{"formula": "Sr2Ca2Pt2Pd", "sg": "R3m", "xc": "PET-OMat-S (machine-learned potential)", "aggregate shear-wave velocity V_S [km/s]": 1.661, "Debye temperature Θ_D from the average sound velocity [K]": 185.0}
{"formula": "CoNi4Cu2", "sg": "C2/m", "xc": "EAM (force field)", "aggregate shear-wave velocity V_S [km/s]": 2.937, "Debye temperature Θ_D from the average sound velocity [K]": 436.6}
{"formula": "CdHg4Se3STe", "sg": "C2221", "xc": "PET-OMat-S (machine-learned potential)", "aggregate shear-wave velocity V_S [km/s]": 1.386, "Debye temperature Θ_D from the average sound velocity [K]": 147.7}
{"formula": "Ba2MgAgAl4", "sg": "C2/m", "xc": "PET-OMAD-S (machine-learned potential)", "aggregate shear-wave velocity V_S [km/s]": 2.401, "Debye temperature Θ_D from the average sound velocity [K]": 263.2}
{"formula": "Ti4Au4Al3Tl", "sg": "P-43m", "xc": "PBEsol", "aggregate shear-wave velocity V_S [km/s]": 2.389, "Debye temperature Θ_D from the average sound velocity [K]": 298.5}
{"formula": "YIr2O6", "sg": "P-31m", "xc": "PBEsol", "remark": "not the ground state", "aggregate shear-wave velocity V_S [km/s]": 2.415, "Debye temperature Θ_D from the average sound velocity [K]": 350.7}
{"formula": "MnAl5Cd", "sg": "Ama2", "xc": "PET-OMat-S (machine-learned potential)", "aggregate shear-wave velocity V_S [km/s]": 3.208, "Debye temperature Θ_D from the average sound velocity [K]": 417.8}
{"formula": "LaLu5IrTe2", "sg": "Amm2", "xc": "r2SCAN", "aggregate shear-wave velocity V_S [km/s]": 1.769, "Debye temperature Θ_D from the average sound velocity [K]": 197.5}
{"formula": "Y6MgZn3Ga2", "sg": "Cm", "xc": "r2SCAN", "aggregate shear-wave velocity V_S [km/s]": 2.663, "Debye temperature Θ_D from the average sound velocity [K]": 308.3}
{"formula": "SrFeRuO6", "sg": "P312", "xc": "PET-OMat-S (machine-learned potential)", "aggregate shear-wave velocity V_S [km/s]": 2.777, "Debye temperature Θ_D from the average sound velocity [K]": 384.1}
{"formula": "MgCd3Zn2Te5Se", "sg": "Cm", "xc": "MACE-MPA-0 (machine-learned potential)", "aggregate shear-wave velocity V_S [km/s]": 1.678, "Debye temperature Θ_D from the average sound velocity [K]": 174.8}
{"formula": "La2IrRhAu", "sg": "Pm", "xc": "r2SCAN", "aggregate shear-wave velocity V_S [km/s]": 1.363, "Debye temperature Θ_D from the average sound velocity [K]": 160.5}
{"formula": "Ba3SrSeTe3", "sg": "Amm2", "xc": "PET-OMAD-S (machine-learned potential)", "aggregate shear-wave velocity V_S [km/s]": 1.884, "Debye temperature Θ_D from the average sound velocity [K]": 184.3}
{"formula": "Ba3Sr2CaO6", "sg": "P-62m", "xc": "SevenNet-0 (machine-learned potential)", "aggregate shear-wave velocity V_S [km/s]": 2.408, "Debye temperature Θ_D from the average sound velocity [K]": 300.4}
{"formula": "Cu2NiPd4", "sg": "C2/m", "xc": "MACE-MPA-0 (machine-learned potential)", "aggregate shear-wave velocity V_S [km/s]": 2.218, "Debye temperature Θ_D from the average sound velocity [K]": 308.5}
{"formula": "Al4Sb3P", "sg": "P-43m", "xc": "PET-MAD-S 1.6 (machine-learned potential)", "aggregate shear-wave velocity V_S [km/s]": 2.840, "Debye temperature Θ_D from the average sound velocity [K]": 313.4}
{"formula": "LaLu3Cr4C2Si4", "sg": "Amm2", "xc": "PET-OMat-S (machine-learned potential)", "aggregate shear-wave velocity V_S [km/s]": 3.119, "Debye temperature Θ_D from the average sound velocity [K]": 405.6}
{"formula": "Y2Ag2Mg2Ga", "sg": "Cm", "xc": "r2SCAN", "aggregate shear-wave velocity V_S [km/s]": 2.242, "Debye temperature Θ_D from the average sound velocity [K]": 266.9}
{"formula": "Y3MnAl3SiGe", "sg": "P-6", "xc": "MACE-MPA-0 (machine-learned potential)", "aggregate shear-wave velocity V_S [km/s]": 3.437, "Debye temperature Θ_D from the average sound velocity [K]": 419.8}
{"formula": "Lu3ScNi2Ga2", "sg": "I4mm", "xc": "SevenNet-0 (machine-learned potential)", "aggregate shear-wave velocity V_S [km/s]": 1.516, "Debye temperature Θ_D from the average sound velocity [K]": 190.5}
{"formula": "Ir4CuPd3", "sg": "C222", "xc": "r2SCAN", "aggregate shear-wave velocity V_S [km/s]": 2.631, "Debye temperature Θ_D from the average sound velocity [K]": 363.0}
{"formula": "Co3AgCu2", "sg": "P3m1", "xc": "PBEsol", "aggregate shear-wave velocity V_S [km/s]": 2.792, "Debye temperature Θ_D from the average sound velocity [K]": 407.8}
{"formula": "Cd4Zn4Te3S5", "sg": "Cm", "xc": "Stillinger-Weber (force field)", "aggregate shear-wave velocity V_S [km/s]": 2.576, "Debye temperature Θ_D from the average sound velocity [K]": 290.9}
{"formula": "Ag6CdHg2Sn3S6Se6", "sg": "P1", "xc": "PET-OMAD-S (machine-learned potential)", "aggregate shear-wave velocity V_S [km/s]": 1.492, "Debye temperature Θ_D from the average sound velocity [K]": 170.3}